Task: estimate the HSE result for Yb2CuB2O6 in C2/m, #12.
Answer: computed band gap E_g 0.22 eV

Q: What does GW (G₀W₀@r²SCAN) give for MgAs2O6 in P-31m?
A: The computed band gap E_g is 6.20 eV.

Q: What does r²SCAN+rVV10 give for C7H7NO6Zn in C2/c?
A: The computed band gap E_g is 3.40 eV.

Q: What does HSE give for MgCaBr4 in C2/m, #12?
A: The computed band gap E_g is 5.30 eV.

Task: estimate the HSE result for C13H22N2O2 in P-1.
Answer: computed band gap E_g 6.07 eV

Q: What does HSE give for Ag5Pd2F12 in P-1?
A: The computed band gap E_g is 1.82 eV.

Q: What does r²SCAN give for GaZn2Ir4Hf in P4/mmm, #123?
A: The computed band gap E_g is 0.00 eV.

Task: estimate the HSE result for Cu4BaSb2 in R-3m, #166.
Answer: computed band gap E_g 0.00 eV

Task: estimate the HSE result for TlCs3O3 in C2/m, #12.
Answer: computed band gap E_g 3.05 eV

Q: What does r²SCAN give for BaCa2OsO8 in P-1, #2?
A: The computed band gap E_g is 0.15 eV.

Task: estimate the HSE result for HgSrF5 in C2/c, #15.
Answer: computed band gap E_g 1.30 eV

Task: estimate the HSE result for PtCu2O5 in C2/c, #15.
Answer: computed band gap E_g 0.94 eV

Task: estimate the HSE result for PaYLi2Se4 in P2/m, #10.
Answer: computed band gap E_g 0.00 eV

Task: estimate the HSE result for BiMgBaH in P3m1, #156.
Answer: computed band gap E_g 2.00 eV

Task: estimate the r²SCAN result for TiTa2Nb5 in I4/mmm.
Answer: computed band gap E_g 0.00 eV

Q: What does HSE give for CoAcSr2O5 in I4/mcm, #140?
A: The computed band gap E_g is 2.70 eV.

Task: estimate the HSE result for MnNa4Ge2Se6 in C2, #5.
Answer: computed band gap E_g 2.72 eV
When MnNa4Ge2Se6 (monoclinic) is measured, the band gap is 1.95 eV.

Task: estimate the HSE result for ordered AgGe0.5Si0.5Te2 in Fmm2, #42.
Answer: computed band gap E_g 0.51 eV

Task: estimate the HSE result for Bi2AsSe in P2/c.
Answer: computed band gap E_g 0.00 eV

Task: estimate the r²SCAN result for MoPt6Zn in P4/mmm.
Answer: computed band gap E_g 0.00 eV

Q: What does HSE give for ScDy3Na4Te8 in R-3m, #166 (remark: 4f levels left out)?
A: The computed band gap E_g is 1.65 eV.

Q: What does r²SCAN give for FeN in Pmmn?
A: The computed band gap E_g is 0.41 eV.

Q: What does r²SCAN+rVV10 give for CH8BN in Pnma?
A: The computed band gap E_g is 6.75 eV.

Q: What does HSE give for UY3K3Se8 in R-3m, #166?
A: The computed band gap E_g is 2.55 eV.